{"compound": "an As vacancy near the interface of Al2O3 on cation-terminated In0.5Ga0.5As(001)", "system": "4.9 Å into the In0.5Ga0.5As from interface 1, the upper cation-terminated (001) face of In0.5Ga0.5As against Al2O3, at a site bonded to 2 Ga + 2 In", "method": "TASK", "remark": "one site in one model; one charge is only metastable; includes a wider rearrangement of the stack; not converged with the cell's size; the same calculation in HSE06 missed its lab check", "transition level above valence band of In0.5Ga0.5As (+3/+1) [eV]": -0.61, "transition level above valence band of In0.5Ga0.5As (+2/+1) [eV]": -0.85}
{"compound": "H interstitial near where pseudomorphic In0.5Ga0.5As meets the (001) face of InP", "system": "depth 7.0 Å in InP from interface 1, P-bonded (1) at charge +1, In-bonded (1) at charge -1", "method": "TASK", "remark": "one site in one model; a metastable level in HSE06; its depth differs with its charge; the same calculation in HSE06 missed its lab check", "transition level above valence band of In0.5Ga0.5As (0/-1) [eV]": 0.38}